Simulation summary

When F-doped amorphous Ga-Zn-O (one F_O, Ga:Zn = 2:1) (at an O position whose bonds measured 1.84 and 1.88 Å to Ga and 1.96 Å to Zn before the defect was introduced) is calculated with r²SCAN (remark: a learned potential made the glass; not checked against measurements; one site in one model; includes a lasting rearrangement of the glass), the reaction energy of filling the O vacancy (negative if favourable) (from ½F2, charge 0 when empty and +1 when filled, Fermi level at the conduction band minimum) is -4.72 eV and the reaction energy of filling the O vacancy (negative if favourable) (from ½F2, charge +2 when empty and +1 when filled, Fermi level at the conduction band minimum) is -5.32 eV.